Ag2GeS2Te (100) surface [Imm2], slab thickness = 6.2 Å by PBEsol => VBM depth below vacuum 5.21 eV
TiPd4Al3 (11-20) surface [R-3m], slab thickness = 8.7 Å by r2SCAN => workfunction 4.59 eV
ordered PbSnS1.5Se0.5 (10-10) surface [R-3m], slab thickness = 3.6 Å by SOGGA => VBM depth below vacuum 4.31 eV
TaNbN2 [P-62m] by PBEsol => D(E) averaged from about 0.4 eV below to about 0.4 eV above EF 0.116 states/eV per atom
Cr [Im-3m], Mn substituting for Cr, 1 in 32 by r²SCAN+rVV10 (remark: doubtful: the cells may be in different spin or electronic states, so their differences needn't come from the stated change) => D(E) averaged from about 0.4 eV below to about 0.4 eV above EF 0.268 states/eV per atom
BaMgS2O8 [R-3] by SevenNet-0+D3(BJ) (machine-learned potential) => bulk modulus B0 56 GPa
NiAu5Cu6 [Cmmm], neutral vacant Au site (site 3 of 3), vs. pure elements, 36 atoms/cell by HSE06 (remark: doubtful: it includes the strain energy of another functional's geometry) => formation enthalpy 0.98 eV
Ca4Sb2N, slab model of the (100) surface, approximately 10 Å thick, indexed in the ordered unit cell, with Ba on the outermost Ca sites by HSE06 => computed band gap Eg 0.00 eV
NaY2AgSe4 [P2/m], neutral Y vacancy (site 1 of 2), 32-atom cell by HSE12s (remark: doubtful: a hybrid seldom loses a moment, so this one has probably kept a false state from its start) => computed maximum bandgap in the neighbourhood of the Fermi energy 2.072 eV, computed energy of the lowest unoccupied state relative to the highest occupied state 0.000 eV, total magnetic moment per cell 0.000 μB, max. atomic spin moment ms 0.000 μB
RuZnSn4 [I4/mcm], neutral Zn-on-Sn antisite, 24-atom cell by r2SCAN (remark: doubtful) => D(E) averaged from about 0.4 eV below to about 0.4 eV above EF 0.204 states/eV per atom
NbPtSi [Pnma], Co substitutional on Pt, substituted fraction x = 1/8 by SevenNet-0 (machine-learned potential) => substitutional energy 0.34 eV
Ta5WAu2 [P-4m2] by EAM (force field) => GH 60.47 GPa, E_Hill 164.8 GPa, maximum phonon frequency at Γ (simulation cell) 210.2 cm⁻¹, mixing energy relative to W3Au and Ta3Au in the Pm-3n structure -5.888 meV/atom, VRH Poisson's ratio 0.362, polycrystalline P-wave velocity 4.108 km/s
ordered Ta0.25Nb0.75Co2 [P3m1], neutral vacant Co site (site 1 of 4), 36 atoms per supercell by PBEsol+DMFT => maximum long-time d-shell magnetic moment in the paramagnetic phase 0.413 μB, instantaneous d-shell moment (maximum over sites) 1.771 μB
IrWO5 [Pm], P substitutional on O (next to 1 Ir and 1 W), substituted fraction x = 1/20 by HSE06 => D(E) averaged from about 0.4 eV below to about 0.4 eV above EF 0.214 states/eV per atom
TaMo6 [I4/mmm] by SevenNet-0 (machine-learned potential) => bulk modulus B0 200 GPa
Ba2LaTaO6 [C2/m] by optB88-vdW => computed maximum bandgap in the neighbourhood of the Fermi energy 3.620 eV, computed energy of the lowest unoccupied state relative to the highest occupied state 3.620 eV
WMoSi2C4 [P3m1] by r2SCAN => formation energy from the elements 0.13 eV/atom
FeCo2Ni2 [I4mm] by r2SCAN => transverse wave speed cT in a polycrystalline solid 3.022 km/s, elastic-constant Debye temperature TD 455.4 K
SnCdHg2S4 [I-4] by r2SCAN => volume 27.7 Å³ per atom
AuCoF6 [P-1] by r²SCAN+rVV10 => volume 12.9 Å³ per atom
UFe8Al4 [C2/m], neutral U-on-Fe antisite (site 1 of 2), 26-atom cell, from the pure elements by PBEsol (remark: doubtful) => formation enthalpy 0.65 eV
PtNi2Cu3 [P3m1], (11-20) surface, 3.9 Å film by HSE06 => D(E) averaged from about 0.2 eV below to about 0.2 eV above EF 0.265 states/eV per atom, spin polarization near EF 7.79 %, max. atomic spin moment ms 1.027 μB
GeSn2C3 [P1] by HSE06 => computed band gap Eg 0.00 eV
BaGaSbF [P4/nmm], neutral vacant F site, vs. pure elements, 32 atoms/cell by rev-vdW-DF2 (remark: doubtful: it includes the strain energy of another functional's geometry) => formation enthalpy 5.94 eV
RhIn5 [I4/mcm], Mg substitutional on In (10-fold site), substituted fraction x = 1/20 by r²SCAN+rVV10 => D(E) averaged from about 0.4 eV below to about 0.4 eV above EF 0.412 states/eV per atom
HfMo11Ge4 [Cc], two widely spaced dopants by HSE12 => D(E) averaged from about 0.4 eV below to about 0.4 eV above EF 0.362 states/eV per atom
Co2PdPtNi5 [Cm] by BLYP (remark: doubtful: it includes the strain energy of another functional's geometry) => mixing energy relative to Co2Pt2Ni5 and Co2Pd2Ni5 in the C2/m structure -1.864 meV/atom
Sr3YPd8 [Cm], neutral vacant Sr site (next to 12 Pd, 3 Sr and 1 Y), vs. pure elements, 36 atoms/cell by HSE06 (remark: doubtful: it includes the strain energy of another functional's geometry) => formation enthalpy 0.67 eV
FeAsO4 [C2], Sn substitutional on Fe, substituted fraction x = 1/4 by LDA (remark: doubtful: the moment doesn't fit the electron count, so bands are partly filled on this k-mesh) => computed maximum bandgap in the neighbourhood of the Fermi energy 1.536 eV, computed energy of the lowest unoccupied state relative to the highest occupied state 0.000 eV
fergusonite LaNbO4 [C2/c], Al substituting for Nb, 1 in 4 by r2SCAN => unit cell dimension a 7.404 Å, b lattice parameter 11.58 Å, unit-cell edge length c 5.242 Å, doped-site bond distance d_avg, averaged over the 4 nearest neighbours 1.788 Å, ΔV/V (per-atom volumes) -0.626 %
IrAl3 [P63/mmc], Mo substituting for Ir, 25% Mo by r2SCAN => D(E) averaged from about 0.4 eV below to about 0.4 eV above EF 0.234 states/eV per atom
Na2SrCoO4 (100) surface [I-4], slab thickness = 11.4 Å by HISS => VBM depth below vacuum 7.14 eV